Computed values

crystal & system & method & remark & result \\
\hline
shorted metal-ferroelectric-metal structure of Pca2_1 Hf$_{0.5}$Zr$_{0.5}$O$_{2}$(001) with W(110) as top and bottom electrodes & abrupt-interface single-domain slab with 8 cation planes, ordered cation arrangement, film lattice imposed in plane on bcc W, zero of polarization at cubic fluorite, 1/6 O inserted at the top interface per topmost cation, P toward the top electrode & LDA on r²SCAN+rVV10 geometries & the same calculation in HSE06 missed its lab check & conduction-band offset from the electrode Fermi level (P away from the interface) 1.31 eV; electron barrier height for polarization directed toward the interface 1.55 eV; φ$_{Bp}$ at the interface where P points from the electrode into the film 2.68 eV; hole barrier height for polarization directed toward the interface 2.45 eV \\
gas-phase dissociation TaF4(NHMe) → TaF4 + NHMe & - & PBE0-D3(BJ)//ωB97X-D3(BJ) & not checked against measurements & bond strength (BDE, 0 K) 3.91 eV \\
methylated a-SiO$_{2}$ (SiOCH model) with 2.8 Si-CH$_{3}$ and 1.4 OH per nm² & reaction CH3O3S* + H* → MeSO3H at a full inhibitor layer of methanesulfonic acid (bound by MeSO3H + OH* → CH3SO3* + H2O; 0.7 per nm²), surface cell area 1.45 nm² & r²SCAN+rVV10 & one patch of a glass that a learned potential made; the saddle may be that of another motion; the slab may have a lower form & d$_{TS}$(H–O) of the bond formed in the reaction 2.50 Å; d$_{TS}$(O–Si) of the bond formed in the reaction 3.70 Å; d$_{TS}$(O–H) of the bond cleaved in the reaction 0.96 Å; d$_{TS}$(O–Si) of the bond cleaved in the reaction 2.09 Å; minimum possible magnitude of the transition state's imaginary frequency 182 cm⁻¹; ZPE contribution to the barrier height -0.04 eV \\
heavily Bi-doped Si$_{3}$Ge (P-4m2) with 2.08% substitution on the Si sublattice (7.5×10²⁰ cm⁻³) & ordered alloy, periodic array of neutral dopants, site beside 2 Si and 2 Ge, at the undoped r2SCAN lattice, site symmetry mm2, no spin-orbit coupling & r2SCAN & not checked against measurements; another form is close in energy, and other methods may prefer it & ε$_{F}$ − ε$_{c}$ for rigid undoped-host bands at matched electron concentration 0.403 eV; Fermi-level density of states N(E$_{F}$) for the same number of electrons in rigid host bands 4.2e+21 per eV per cm³ \\
α-AlF3(01-12) at its fivefold site & reaction Al(NMe2)3* → Al vacancy + Al(NMe2)3(g) at a top Al atom (originally bonded to 5 F), 1.92 nm² cell & ωB97M-V//r²SCAN+rVV10 & not checked against measurements; a state may be metastable & desorption energy of the volatile etch product 4.46 eV \\
Pd single atom on suspended monolayer h-BN containing a four-atom vacancy cluster (N + 3 nearest neighbours) & - & RPBE on r²SCAN+rVV10 geometries & the same calculation in r2SCAN+rVV10 missed its lab check & E$_{ads}$ at the most favorable site, referenced to the isolated atom, positive for binding 3.76 eV; energy at the most stable site relative to an adatom on the pristine sheet -3.28 eV \\
non-crystalline In–Ga–Zn oxide with [In]:[Ga]:[Zn] = 2:2:1 & O atom (bonded to 3 In and 1 Ga at 2.02 to 2.20 Å), melt-quench model no. 5, without defects & r²SCAN with semicore states & such values missed their lab check; a learned potential made the glass & ¹⁷O quadrupolar coupling constant C_Q -2.51 MHz \\
one Sb atom on free-standing monolayer 1T-ZrS2 with two S vacancies, one in each face and as close as they can be & where it lands, in a periodic sheet of 46 atoms & r²SCAN+rVV10 & the spin state depends on the k-mesh & highest occupied eigenvalue aligned to the electrostatic vacuum potential on the atom's side -5.35 eV; lowest unoccupied eigenvalue aligned to the electrostatic vacuum potential on the atom's side -5.19 eV \\
8-cation-layer free-standing ($\bar{2}$01) slab of C2/m θ-Al$_{2}$O$_{3}$ & hkl relative to a 11.8 Å × 2.9 Å × 5.6 Å cell, unpassivated & r²SCAN+rVV10 & not checked against measurements & effective coordination number (ECN) in cation layer 1 from the surface, top and bottom averaged 4.5; effective coordination number (ECN) in cation layer 2 from the surface, top and bottom averaged 4.7; effective coordination number (ECN) in cation layer 3 from the surface, top and bottom averaged 4.9; effective coordination number (ECN) in cation layer 4 from the surface, top and bottom averaged 4.9 \\
fluorine-on-oxygen substitutional defect in In$_{2}$O$_{3}$ (amorphous) & O site initially coordinated by four In (2.13, 2.14, 2.31, 2.34 Å), Fermi level at the CBM, chemical potentials from ½F$_{2}$ and ½O$_{2}$ & HSE06 & a learned potential made the glass; not checked against measurements; one site in one model; the ion has left its site, so it's more like an interstitial near a neutral vacancy & charged-state formation energy (q = -1) -0.11 eV \\
TiN (titanium nitride) & diffusion of titanium-site rhenium via titanium vacancies, path: the lowest for long-range travel & PBEsol & not checked against measurements & barrier height for migration 4.23 eV \\
monoclinic hafnium oxide & interstitial rhodium (Rh$_\text{i}$), spin magnetic moments of 1 and 0 μB in charge states +2 and +1, respectively & r2SCAN & the host also self-traps holes; such barriers missed their lab check, and real ones can be far lower & classical thermal barrier for hole capture from the 1D configuration-coordinate model, starting charge state +1 0.16 eV; Marcus barrier height for hole trapping at the defect with charge +1 0.11 eV \\
amorphous silicon nitride with 20 at.% incorporated H (SiN:H, simulated as Si$_{44}$N$_{62}$H$_{26}$) & reaction Si-H + H2S → Si-SH + H2 of one molecule with one Si-H bond, at one 1.48 Å bond picked as typical, with the attacked Si bonded to 1 H and 3 N, and the leaving H to 1 Si, in the product & r²SCAN+rVV10 & the glass is a bond-switching model & partial charge of the attacked silicon from Bader analysis 2.99 e; Bader charge q of the S from the incoming molecule -0.69 e \\
gas-phase reaction Hf(NMe2)4(OMe2) → Hf(NMe2)4 + Me2O & - & ωB97M(2)//PBE0-D3(BJ) & not checked against measurements & bond dissociation enthalpy at 298 K 45.6 kJ/mol \\
gaseous PbMe2 & - & PBE0-D3(BJ) & - & electric dipole moment 0.60 D; HOMO energy level -6.00 eV; computed H-L gap 3.75 eV; vibrational zero-point energy 181.2 kJ/mol; S° at T = 298 K 335 J/(mol K); harmonic frequency of the strongest IR band 437 cm⁻¹ \\
clean Si(100)-p(2×2) with buckled dimers & one impact of a neutral 25 eV Ar atom, incident along the normal, aimed at a point 0.1 Å from the middle of the widest gap between the top atoms, on a line that passes 2.00 Å from Si 1.4 Å below the top and 0.10 Å from Si 2.7 Å below the top, slab at 0 K, depths below the host's highest atom, negative above it & r²SCAN molecular dynamics & one trajectory, not a mean & r(projectile–nearest atom) at t = 1.2 fs 3.79 Å; r(projectile–nearest atom) at t = 7.1 fs 3.46 Å; r(projectile–nearest atom) at t = 13 fs 3.06 Å; r(projectile–nearest atom) at t = 19 fs 2.61 Å; r(projectile–nearest atom) at t = 25.3 fs 2.27 Å; r(projectile–nearest atom) at t = 32.4 fs 1.72 Å \\
tetragonal rutile tin dioxide & indium-for-tin substitution adjacent to an antimony-for-tin substitution (In$_\text{Sn}$–Sb$_\text{Sn}$), charge 0, atom: Sb with 6 O at 1.96 to 2.01 Å, part of the defect & PBEsol ΔSCF on r²SCAN geometries & such values missed their lab check, which had only other elements & Sb 3d core-level binding energy shift relative to substitutional Sb on the Sn site in charge state +1 -0.48 eV \\
gaseous ZnMe(OCH2CF3) & name: methyl(2,2,2-trifluoroethoxo)zinc & ωB97M-V without VV10//ωB97X-D3(BJ) & not checked against measurements & mean static electronic polarisability 10.1 Å^3 \\
tetragonal (P42/nmc) ZrO2 with Al on 6.25% of the cation sites, Si on 3.12% of the cation sites and compensating vacancies on 1.56% of the O sites & stress-free, one quasi-random Zr29Al2SiO63 cell & HSE06 & not checked against measurements; the tetragonal cell is distorted, and is tetragonal only on average & shortest lattice parameter of the pseudocubic cell 5.060 Å; median of the three pseudocubic lattice parameters 5.064 Å; longest pseudocubic lattice constant 5.187 Å \\
non-crystalline In–Ga–Zn oxide with [In]:[Ga]:[Zn] = 1:3:2 & Ga atom (neighbours O at 1.83, 1.88 and 1.89 Å; H at 1.58 Å; nearest metal Ga at 2.99 Å; 1.58 Å from the defect) at an O vacancy holding two H (charge 0; as two H on metals; the missing O was bonded to 2 Ga and 1 Zn; nearest metals Ga at 1.7 Å, Zn at 2.0 Å, Ga at 2.0 Å, Ga at 3.1 Å and In at 3.4 Å) & LAK on r²SCAN geometries & such values missed their lab check; a learned potential made the glass & C_Q(⁷¹Ga) 19.5 MHz; EFG asymmetry parameter η 0.82 \\
Ga-substituted rutile TiO$_{2}$ (8-f.u. supercell, 2 Ga_Ti, 1 oxygen vacancy) & lowest-energy configuration found, (110) film under -2% biaxial strain, space group Cm & DD-PBE0 on r²SCAN+rVV10 geometries & not checked against measurements; for one orientation of the dopants & computed band gap 3.67 eV \\
amorphous Si3N4 with 4.3 NH2 and 4.3 NH per nm², carrying the product of N-H* + MoOF4 → N-MoOF3* + HF & reaction MoOF3* + H2 → MoHOF2* + HF, 1.16 nm² cell & HSE06-D3(BJ)//r²SCAN+rVV10 & not checked against measurements; its edge-sharing tetrahedra may be unusually reactive; one patch of a glass that a learned potential made; the slab has a lower form & reaction energy from the separated reactants to the adsorbed products 0.51 eV; reaction energy to the fully separated products, referenced to the separated reactants 0.96 eV; energy of desorption of the volatile product 0.45 eV \\
Ru(CH$_{3}$C(CH)CHC(CH$_{2}$)CH$_{3}$) adspecies on (0001)-oriented Ru & - & RPBE//rev-vdW-DF2 & the same calculation in rev-vdW-DF2 missed its lab check & formation energy w.r.t. Ru(s) + CH$_{4}$(g) + H$_{2}$(g) 8.44 eV \\
gas-phase ion-pair formation e⁻ + Mg(NH2)(OtBu) → Mg(OtBu)⁺ (rearranged) + NH2⁻ + e⁻ & - & B2GP-PLYP-D3(BJ)//ωB97X-D3(BJ) & not checked against measurements & 0 K thermochemical threshold energy 9.97 eV \\
[Mn(NH$_{3}$)$_{3}$(OH)(H$_{2}$O)]⁺ in aqueous solution & trigonal bipyramidal, sextet & ωB97M-V/SMD//B3LYP-D4 with no outer waters & - & IAO charge on Mn 1.40 e; ⟨q$_{IAO}$(NH3)⟩ per ligand 0.11 e; hydroxide ligand IAO charge -0.80 e; net charge on the water ligand from IAO population analysis 0.06 e; most positive H atomic charge (IAO) 0.425 e; Mn spin population 4.78 \\
H-passivated Si(111) & neutral As atom on Si's site, 1.15 nm² supercell & r²SCAN+rVV10 & this method missed its lab check & segregation energy from the eighth atomic layer to the top atomic layer (negative if favourable) 0.38 eV; segregation energy from the eighth atomic layer to the second atomic layer (negative if favourable) 0.06 eV; segregation energy from the eighth atomic layer to the third atomic layer (negative if favourable) 0.06 eV; segregation energy from the eighth atomic layer to the fourth atomic layer (negative if favourable) 0.02 eV; segregation energy from the eighth atomic layer to the top atomic layer, with that site's H gone to the gas as ½ H2 (negative if favourable) -0.70 eV \\
gaseous CoCl2(NH2) & name: amidodichlorocobalt & ωB97M-V//ωB97X-D3(BJ) & not checked against measurements; not a one-electron transition, so may not be a spectrum's first strong band & vertical detachment energy of the anion 3.91 eV \\
glassy InGaZnO$_{4}$ & In atom (neighbours O at 2.01, 2.10 and 2.15 Å; H at 1.78 Å; nearest metal Ga at 3.17 Å; 1.78 Å from the defect) at an O vacancy holding two H (charge 0; as two H on metals; the missing O was bonded to 3 In and 1 Zn; nearest metals In at 2.1 Å, In at 2.3 Å, Zn at 2.3 Å, In at 2.4 Å and Zn at 2.9 Å) & HSE06 ΔSCF on r²SCAN geometries & not checked against measurements; a learned potential made the glass; includes a lasting rearrangement of the glass & core-electron binding energy shift ΔCEBE of In 3d from the In mean in the defect-free film 0.15 eV \\
O/Cu(100) penetration TS & 1.7 × 10¹⁴ O atoms/cm², between the preferred adsorption site and the preferred site up to 2.15 Å below the surface & rev-vdW-DF2 & - & largest atomic displacement in the host lattice 0.68 Å; lattice distortion energy of the host 0.97 eV \\
dissociative (e,2e) reaction of gas-phase InFBr$_{2}$ leading to neutral InFBr and the Br⁺ ion & - & CCSD(T)//ωB97X-D3(BJ) & not checked against measurements & 0 K thermochemical threshold energy 14.82 eV \\
reactant adduct in the vapor-phase protolysis step SiF$_{4}$ + N$_{2}$H$_{4}$ → SiF$_{3}$NHNH$_{2}$ + HF & multiplicity = 1 & PW6B95-D3(BJ)//ωB97X-D3(BJ) & not checked against measurements & H(298 K) − ΣH(free reactants, 298 K) -44.4 kJ/mol \\
gas-phase ion-pair formation e⁻ + SnMe3(CH2Ph) → SnMe3⁺ + CH2Ph⁻ + e⁻ & - & PBE0-D3(BJ)//ωB97X-D3(BJ) & not checked against measurements & 0 K thermochemical threshold energy 7.91 eV \\